Simulation summary

alpha-cesium tetraiodocadmate, Au_Cd defect, 1 of 4 replaced by r2SCAN meta-GGA -> substitution energy 2.72 eV
Ba4CuPt7 (No. 10), two widely spaced dopants by r2SCAN+SOC -> N(E) within ~0.4 eV of EF 0.441 states/eV per atom
V4InC2Sb (No. 187), Hg_In defect, 1 of 4 replaced by r2SCAN+SOC (remark: doubtful: it includes the strain energy of another functional's geometry) -> substitution energy 0.20 eV
TiCo2Si (Fm-3m), (110) surface, 4.0 Å film by r2SCAN meta-GGA (remark: doubtful) -> net spin moment 0.18 μ_B/atom
NaSO2Br (No. 11) by HSE06 hybrid DFT -> theoretical E_gap 2.56 eV
Fe6Co (I4/mmm) by BEEF-vdW -> net spin moment 2.27 μ_B/atom
D022 vanadium trialuminide (No. 139), Zr_Al defect (site 2 of 2), doped with 16.7% zirconium by SCAN+rVV10 -> N(E) within ~0.4 eV of EF 0.527 states/eV per atom
2H-MoSe2 (P63/mmc), Na substituting for Mo, 1 in 8 by r2SCAN+D3(BJ) (remark: doubtful: the moment doesn't fit the electron count, so bands are partly filled on this k-mesh) -> total spin magnetic moment of the cell 2.14 μ_B, highest spin moment of any atom 0.533 μ_B
TlI3 (thallium triiodide) (No. 62) by HSE06 hybrid DFT -> atomic volume 43.3 Å^3/atom
Fr8Hg2AsP3 (No. 6) by r2SCAN meta-GGA -> CBM effective mass 0.25 m₀
KFeSSe (P2), neutral Fe vacancy (site 2 of 2), 48-atom cell, from the pure elements by MACE-MPA-0 (machine-learned potential) -> defect formation enthalpy ΔHf 1.55 eV
Hf5Ta2C7 (No. 2) by r2SCAN meta-GGA -> N(E) within ~0.4 eV of EF 0.189 states/eV per atom
Mg2GeSiO6 (No. 14), (0 1 0) slab, t_film = 5.0 Å by HISS -> conduction band minimum below the vacuum level 2.44 eV
famatinite Cu3SbS4 (I-42m), P substituting for Sb, 1 in 4 by SCAN+rVV10 (remark: doubtful: it includes the strain energy of another functional's geometry) -> substitution energy -0.31 eV
InGa3PAs3 (No. 160), P_Ga^{0} defect (site 2 of 3), supercell of 32 atoms by HSE06 hybrid DFT -> theoretical energy separation between the highest filled and lowest empty states 0.000 eV
ZrNiSi (No. 129), (0 0 1) slab, t_film = 6.3 Å by DFT (PBEsol) -> N(E) within ~0.2 eV of EF 0.530 states/eV per atom